Simulation summary

Q: What does r²SCAN give for Sr3MgGe2O8 (C2/c, monoclinic)?
A: The E_form is -2.70 eV atom⁻¹.

Task: estimate the r2SCAN+rVV10 result for the (110) facet of ZnBeSe2 (I-42d, tetragonal).
Answer: surface energy per unit area 0.62 J m-2

Q: What does anisotropic Eliashberg theory in r2SCAN give for Li2Cu (Fmmm, orthorhombic) (spin-orbit: if heavy)?
A: The superconducting transition temperature from anisotropic Eliashberg theory in r2SCAN, including any correction for spin-orbit coupling is 0.0 K.

Q: What does PBEsol, with the gap widened to HSE06's give for GaAlSb2 (P-4m2, tetragonal)?
A: The electronic dielectric constant with a scissor shift to the HSE06 band gap is 12.1 and the total (electronic + ionic) dielectric constant with the gap shifted to that of HSE06 is 13.4.

Q: What does r2SCAN+rVV10 give for Sr5Bi2O2 (P4/mmm, tetragonal)?
A: The shear modulus G is 28 GPa and the Young's modulus of elasticity is 70 GPa.

Q: What does r2SCAN+U give for LiYVWO6 (R3, rhombohedral)?
A: The calculated Kane energy EP of the lowest direct interband transition is 0.03 eV, the calculated offset of the absorption edge above Eg is 0.02 eV, the 589 nm birefringence is 0.295 and the index of refraction n for 589 nm light is 0.27.

Q: What does r²SCAN give for ZrSnO4 (Cmmm, orthorhombic) (temperature: 300)?
A: The phonon thermal conductivity κph in the direction where it is highest, from the Boltzmann equation with r2SCAN at 300 K is 39.44 W m-1 K-1, the isotropic average of the lattice thermal conductivity tensor at 300 K without isotopic disorder (phonon Boltzmann equation, r2SCAN meta-GGA) is 30.35 W m-1 K-1, the fractional four-phonon contribution to the inverse lifetime of heat-carrying phonons at 300 K from Boltzmann transport theory at the r2SCAN level is 4.0 %, the κ-weighted median phonon MFP (r2SCAN, BTE, 300 K) is 63.9 nm, the lattice thermal conductivity κa at 300 K from r2SCAN BTE calculations is 25.34 W m-1 K-1 and the lattice thermal conductivity along the b axis at 300 K (BTE, r2SCAN) is 23.70 W m-1 K-1.

Q: What does r²SCAN give for SrZnSbI (P-3m1, trigonal)?
A: The mean atomic volume is 34.3 A^3/atom.

Q: What does r²SCAN give for Ba2TiO4 (Fmm2)?
A: The E_form is -3.27 eV atom⁻¹.
When Ba2TiO4 (monoclinic, P21/c) is measured, the formation enthalpy is -2233.4 kJ/mol (298 K).

Q: What does r²SCAN give for ZrCoB4 (Cmmm)?
A: The theoretical density is 6.14 g/cm³, the decomposition energy (negative if stable) is -12 meV per atom, the cohesive energy of the solid is 6.48 eV atom⁻¹ and the DOS(EF) is 0.33 per eV per atom.

Task: estimate the an independent-particle absorption spectrum (r2SCAN+rVV10, shifted to HSE06's gap) result for K2Se3 (Aea2, orthorhombic).
Answer: calculated offset of the absorption edge above Eg 0.03 eV

Q: What does r2SCAN, for the best-conducting or the mean polarisation give for LiTiO2 (Pmmn, orthorhombic) (remark: above a zero of ε1 at 1.10 eV that is too damped to count)?
A: The ħω_p of the lowest plasmon (most conductive polarisation or polarisation average) is 2.18 eV.

Q: What does r²SCAN give for chalcopyrite CdSiAs2 (temperature: 300, grain: 50)?
A: The phonon thermal conductivity κph in the direction where it is highest, from the Boltzmann equation with r2SCAN at 300 K is 7.99 W m-1 K-1, the isotropic average of the lattice thermal conductivity tensor at 300 K without isotopic disorder (phonon Boltzmann equation, r2SCAN meta-GGA) is 7.83 W m-1 K-1, the fractional four-phonon contribution to the inverse lifetime of heat-carrying phonons at 300 K from Boltzmann transport theory at the r2SCAN level is 13.3 %, the κ-weighted median phonon MFP (r2SCAN, BTE, 300 K) is 243.8 nm, the lattice thermal conductivity κa at 300 K from r2SCAN BTE calculations is 7.99 W m-1 K-1 and the lattice thermal conductivity along the b axis at 300 K (BTE, r2SCAN) is 7.99 W m-1 K-1.

Task: estimate the r2SCAN, of the electrons alone, at long wavelengths result for LiTaWO6 (R3, rhombohedral).
Answer: birefringence 0.023 and real part of the refractive index 2.260

Task: estimate the Boltzmann equation in r2SCAN result for chernovite-(Y) (YAsO4) (temperature: 300).
Answer: directionally averaged lattice contribution to the thermal conductivity at 300 K (DFT, r2SCAN) 13.4 W m-1 K-1, r2SCAN BTE phonon thermal conductivity κph in the direction of poorest heat conduction at 300 K 11.12 W m-1 K-1, κph anisotropy ratio (max/min, 300 K, r2SCAN-BTE) 1.61, mean ratio of phonon line width to phonon frequency at 300 K (DFT-BTE, r2SCAN) 1.22 % and off-diagonal share of the lattice thermal conductivity at 300 K from r2SCAN Boltzmann transport 3.34 %

Task: estimate the r2SCAN, harmonic result for BaTb2PdO5 (Pnma) (element: Ba).
Answer: 1D u_rms(Ba) at 298 K (r2SCAN) 0.110 Å